First-principles data

Task: estimate the rev-vdW-DF2 result for Al(EtCp)(CH3)2 adsorbed on Al/Ru-terminated RuAl(110) (remark: an adsorbate's ring lies on the surface, and has nearly left its metal).
Answer: change in zero-point vibrational energy (ZPVE) upon adsorption -0.09 eV, adsorbate-induced work function change, one adsorbate per 1.77 nm² -0.63 eV and wavenumber of the stiffest harmonic adsorbate mode 3072 1/cm

Q: What does HSE06 on r²SCAN geometries give for a Zn atom (bonded to 5 O at 1.98 to 2.16 Å) in amorphous Ga-Zn oxide (Ga:Zn = 1:5) (defect-free, quenched sample 5) (remark: such values missed their lab check; a learned potential made the glass)?
A: The electric quadrupole interaction constant C_Q(⁶⁷Zn) is 28.5 MHz.

Q: What does r²SCAN+rVV10 give for a free-standing (001) film of 6 cation layers cut from polar orthorhombic (Pca21) ZrO2 (polar axis c, 1×2 cell, with 2 × (OH⁻ added on the positive face and H⁺ added on the negative face), doped with 1 La for Zr and 1 interstitial H per 53 Å² cell, dopants in the outermost cation layer at the polarization's positive face) (remark: not checked against measurements; sensitive to the arrangement of H; the k-mesh can miss a band edge)?
A: The IP of the P+ surface is 6.34 eV, the IE of the P⁻ face is 5.71 eV, the EA of the positively polarized surface is 2.32 eV, the P− surface electron affinity is 1.70 eV and the calculated energy band gap (counting any surface states) is 4.0 eV.

Task: estimate the r²SCAN+rVV10 result for the band of the O-H stretch of weakly hydrogen-bonded OH bonded to Ti (2 modes per cell) on hydroxylated anatase TiO2(001) surface (4.7 terminal OH/nm²) (cell covering 1.3 square nanometres) (remark: such values missed their lab check in r2SCAN+rVV10; the real surface's full reconstruction is left out).
Answer: lowest harmonic frequency in the band 3575 1/cm and highest harmonic frequency in the band 3590 1/cm

Task: estimate the r²SCAN result for C on Si's site near the interface of nitrided SiO2 on the polar faces of 4H-SiC (1.1 Å into the 4H-SiC from interface 2, the C face, (000-1), of 4H-SiC against nitrided SiO2, at a site bonded to 2 C + 2 N, Fermi level at the VBM of 4H-SiC, against graphite and Si) (remark: one site in one model; includes a wider rearrangement of the stack; its rebonding leaves an atom further out short of a bond; not checked against measurements).
Answer: defect formation energy in charge state +1 4.38 eV

Task: estimate the harmonic transition-state theory on rev-vdW-DF2 result for the surface reaction CHCHCCHC_ads → CHCHCCH_ads + C_ads over Rh(100) (remark: this method missed its lab check on barriers).
Answer: log10(k_f/s⁻¹) at 200 °C 3.4, log10(k_f/s⁻¹) at 300 °C 5.1, log10(k_f/s⁻¹) at 400 °C 6.4 and log10(k_rev/s⁻¹) at 300 °C, per site at unit coverages -3.5

Task: estimate the r²SCAN result for a Ca–N defect pair (Ca(Al)–N(O)) in α-aluminum(III) oxide (R-3c, No. 167) (in the q = 0 charge state).
Answer: Q_Al (Bader, single atom at r = 4.6 Å from the defect centre) 2.50 e

Task: estimate the transition-state theory on HSE06-D3(BJ)//r²SCAN+rVV10 result for the reaction Si-H* + Fe(iPr-amd)2 → Si-Fe(iPr-amd)* + HiPr-amd (ligand exchange on a hydrogen-ended surface; iPr-amd = N,N'-diisopropylacetamidinato) on H-terminated Si(100)-(2×1) with one H per dimer atom (cell cross-section 1.18 nm² parallel to the surface) (remark: not checked against measurements; crowded by its periodic images; the products lie above the transition state).
Answer: log10 k (s⁻¹) for barrier crossing from the adsorbed state, 100 °C 3.4, log10 k (s⁻¹) for barrier crossing from the adsorbed state, 200 °C 5.4, log10 k (s⁻¹) for barrier crossing from the adsorbed state, 300 °C 6.6 and log10 k (s⁻¹) for barrier crossing from the adsorbed state, 400 °C 7.5

Task: estimate the optB88-vdW//rev-vdW-DF2 result for the reaction Al(CH3CH(CH2)CH3)Br2* → AlBr2* + CH3CH(CH2)CH3* on Al-terminated D023-ZrAl3(110) (remark: the same calculation in rev-vdW-DF2 missed its lab check).
Answer: forward barrier E_a,fwd, referenced to the adsorbed reactant 0.46 eV and apparent activation energy relative to the gas-phase reactant -1.75 eV

Q: What does HSE06 give for a Si dangling bond (backed by three C) with N in place of the Si near the interface of Al2O3 on 4H-SiC(0001) (0.9 Å into the 4H-SiC from interface 1, the Si face, (0001), of 4H-SiC against Al2O3) (remark: one site in one model)?
A: The distance from the N atom to its nearest bonded neighbor, C, in the -2 charge state is 1.541 Å and the IAO charge of the N atom, charge state -2 is -0.60 e.

Q: What does HSE06 give for a Li–Li defect pair (Li(Be)–Li(Be)) in wurtzite beryllium monoxide (ground-state structure at each charge state q) (remark: its two charges lie on unlike sites or axes; not checked against measurements)?
A: The E(0/-) - E_VBM is 0.95 eV, the pressure coefficient of ε(0/-1) − E_V is -9 meV/GPa and the pressure coefficient of the (0/-1) transition level relative to the conduction band, as depth below the CBM is 59 meV/GPa.

Task: estimate the LDA on r²SCAN+rVV10 geometries result for a freestanding HfO2 membrane with (-111) faces and 6 cation layers, derived from the monoclinic P21/c polymorph (with 2 H2O taken up on each face, doped with 1 Si for Hf per 44 Å² cell, dopants in the middle layers) (remark: not checked against measurements).
Answer: silicon doping energy ΔE for film + SiO2 (α-cristobalite) → doped film + HfO2 (monoclinic) 1.759 eV per Si

Task: estimate the r²SCAN with a full core hole result for an O atom (neighbours Ga at 1.89 Å (which has 4 O), Zn at 2.00 Å (4 O), In at 2.15 Å (5 O), Zn at 2.16 Å (3 O); 2.4 Å from the defect) at an O vacancy (charge 0; the missing O was bonded to 1 Ga and 3 Zn; nearest metals Zn at 1.5 Å, Ga at 2.2 Å, Zn at 2.4 Å, Zn at 2.6 Å and Ga at 3.1 Å) in amorphous In-Ga-Zn oxide (In:Ga:Zn = 1:3:6) (1 eV broadening, energy scale calibrated to ZnO's measured peak) (remark: such values missed their lab check; a learned potential made the glass; it may ionize in a larger cell).
Answer: oxygen K-edge XAS onset (0.25 Mb cross-section threshold) 531.50 eV, O K-edge XAS centroid (528–548 eV) 538.51 eV, oxygen K-edge absorption peak energy (1st of 2 peaks) 534.2 eV and O K-edge absorption peak energy (2nd of 2 peaks) 542.3 eV

Task: estimate the HSE06 result for Ga-site Nb in zincblende gallium monoarsenide (ground-state structure at each charge state q).
Answer: ΔE_f (q = 0) at a hydrostatic volume change ΔV/V_0 = -1.5% 57 meV, ΔE_f (q = 0) at a hydrostatic volume change ΔV/V_0 = +1.5% -54 meV, ΔE_f at -2% biaxial strain in the (001) plane, lowest-energy defect orientation, q = 0 76 meV, ΔE_f at +2% biaxial strain in the (001) plane, lowest-energy defect orientation, q = 0 -90 meV, change in defect formation energy at -1% strain under uniaxial stress along [110] for charge state 0, most favorable orientation 19 meV and change in defect formation energy at +1% strain under uniaxial stress along [110] for charge state 0, most favorable orientation -22 meV

Task: estimate the r²SCAN result for diffusion of the pair of substitutional Ti and a vacancy on Si sites along the (112)[1-10] symmetric tilt grain boundary in C11b WSi2 (remark: not checked against measurements; may depend on the cell's width).
Answer: diffusion barrier along [1-10] 2.65 eV, lowest activation energy for migration along the boundary minus that in the bulk 1.39 eV and migration barrier in the easiest direction minus the bulk's, plus the segregation energy -0.74 eV

Q: What does HISS + transition-state theory with r²SCAN prefactors give for V_O in amorphous In-Ga-Zn-O (In:Ga:Zn = 4:1:1 at. ratio) (174-atom supercell, sample 4) (remark: a learned potential made the glass; not checked against measurements; corrected for the glass's own relaxation)?
A: The defect diffusivity at 100 °C in charge state +2, as log10(D in cm²/s) is -26.1.

Task: estimate the r²SCAN+rVV10 result for the band of the Si-O stretch of OH bonded to Si (mixed with the bend of OH bonded to Si; motion of the slab's own bonds; 5 modes per cell) at the reacting site before the step O-H* + Si(nPr)Cl3 → O-Si(nPr)Cl2* + HCl on low-cristobalite SiO2(101) (single-silanol coverage: 4.9 nm⁻²) (cell covering 1.6 square nanometres) (remark: not checked against measurements).
Answer: out-of-plane IR intensity per cell 370 km/mol

Q: What does rev-vdW-DF2 give for C atom on Ni-terminated δ-Ni2Si(100) with axes b < a < c and a precoverage of 13.4 Si atoms nm⁻² (1.05 nm² of surface per periodic cell) (remark: this method missed its lab check on clean surfaces)?
A: The formation energy w.r.t. CH4(g) + H2(g) is 1.91 eV and the ΔE_ads relative to the clean surface (positive = weaker adsorption) is -0.57 eV.

Q: What does r²SCAN on rescaled PBEsol geometries give for a freestanding NW (wire axis ∥ [100], D = 0.73 nm) of Ni (nickel) (Fm-3m, No. 225) (14 atoms/cell) (remark: a lower magnetic state may have been missed)?
A: The largest local magnetic moment on any atom is 0.94 μ_B, the minimum atomic magnetic moment m_min (negative when opposite to the largest moment) is 0.68 μ_B and the signed sum of atomic magnetic moments in the 14-atom cell is 11.51 μ_B.

Q: What does ωB97M-V//r²SCAN+rVV10 give for the reaction O-H* + O-Zr(C5H5)(NMe2)2* → (O)2Zr(C5H5)(NMe2)* + HNMe2 (later ligand exchange; following O-H* + ZrCp(NMe2)3 → O-Zr(C5H5)(NMe2)2* + HNMe2; the grafted Zr is bonded to one O of the surface; one surface proton has also moved) on amorphous Ta2O5 with 4.7 OH per nm² (1.27 nm² cell) (remark: r2SCAN+rVV10 missed its lab check on barriers; a higher saddle may lie on the way; one patch of a glass that a learned potential made; the forward barrier counts from a state in which a bond has already changed; the saddle covers only a later part of the step; the saddle covers only part of the step; the saddle may be that of another motion; the starting surface has a lower form)?
A: The E_a,rev (from adsorbed products) is 0.83 eV.

Q: What does LAK on r²SCAN geometries give for a Ga atom (bonded to 4 O; 1.89 Å from the defect) at an O vacancy (charge +2; the missing O was bonded to 3 Ga; nearest metals Ga at 1.9 Å, Ga at 2.1 Å, Ga at 2.4 Å, Ga at 3.1 Å and In at 3.3 Å) in a-InGaO (In:Ga = 1:2) (remark: such values missed their lab check; a learned potential made the glass)?
A: The ⁷¹Ga C_Q is -15.2 MHz.

Q: What does RPBE//rev-vdW-DF2 give for Si-terminated IrSi(011) (axes b < a < c) precovered with 8.3 I per nm² with one more adsorbed I atom (1.57 nm² of surface per periodic cell) (remark: the same calculation in rev-vdW-DF2 missed its lab check on clean surfaces; the layer rearranges into a higher form than its reference, and a lower one may exist)?
A: The energy of adsorption (negative = exothermic) is -0.26 eV and the ΔE_ads relative to the clean surface (positive = weaker adsorption) is 1.89 eV.

Task: estimate the r²SCAN result for polar o-phase ZrO2 (Pca21, No. 29) with anion-site fractions of 3.12% N and 3.12% Cl (variable-cell relaxation to zero stress, Zr32O60N2Cl2 supercell) (remark: not checked against measurements).
Answer: Hill bulk modulus, B_H 192 GPa and G_H 100 GPa

Task: estimate the RPBE on rescaled PBEsol geometries result for the (30-32) face of Co (cobalt metal) (P6_3/mmc, No. 194) (unreconstructed stepped surface, (10-11) terraces with closely spaced top two planes, edge termination second lowest in PBEsol energy, with 6-fold coordinated Co as its least coordinated atom) (remark: not checked against measurements).
Answer: γ_surf 2.3 J m⁻²
Experimentally, Co (phase not stated) has a mean surface energy of 1.95 J/m² (at melting point).